DFT results

When ordered Sn0.5Si0.5O2 in No. 20 is calculated with RPBE, the V/N is 17.1 Å^3/atom.

When ordered Mg0.5Zn0.5O in No. 156 is calculated with GGA-PBE (remark: doubtful: it includes the strain energy of another functional's geometry), the energy difference ΔE with respect to the Pmm2 phase is -19.09 meV per atom.

When FeNiB2 in No. 26 (under biaxial strain of +1.5% in the (001) plane) is calculated with GGA-PBEsol, the cell length a is 3.084 Å, the cell length b is 3.960 Å, the length of lattice vector c is 5.103 Å, the crystal density is 7.255 g/cm3, the mean nearest-neighbour distance is 1.971 Å and the shortest Ni–neighbor distance in the first coordination shell is 2.095 Å.

We ran PET-OMat-S (machine-learned potential) on PtAgPb in Imma and found that its V/N is 20.7 Å^3/atom.

We ran GGA-PBEsol on ordered In0.25Ga0.5Al0.25As in No. 6 and found that its V/N is 24.0 Å^3/atom.

We ran DFT-LDA on ordered Cd0.6Hg0.4S0.4Te0.6 in No. 8 (under biaxial strain of -3% in the (001) plane) and found that its strain energy per atom is 8.681 meV per atom and its mean in-plane stress (negative in compression) is -1.601 GPa.

When Sr2Cu2VF12 in No. 2 is calculated with r²SCAN, the largest local magnetic moment (spin contribution) is 0.970 μB.

We ran PBE+D3(BJ) on ZrPtS4 in P2/m (+3% uniaxial strain along [010], other dimensions held) and found that its electron band mass is 0.48 m0.

We ran GGA-PBE on GaAl2N3 in No. 156 (under biaxial strain of +1% in the (0001) plane) and found that its relative change in the (0001) interplanar spacing is -0.503 %.

We ran PBE+D3(BJ) on LiTi3O6 in P-3m1 and found that its V/N is 10.7 Å^3/atom.

We ran PW91 on AgCuSn2 in P-3m1 and found that its DOS near E_F (about ±0.2 eV) is 0.361 states/eV per atom and its mean Fermi velocity ⟨v_F⟩ is 10.21 10⁵ m/s.

Experimentally, unstrained Si (phase not stated) has an electron mass of 0.19 m_e (smallest effective mass). We ran r²SCAN on hexagonal diamond Si in No. 194 ([0001] axis strained uniaxially by +0.8%) and found that its electron band mass is 0.27 m0.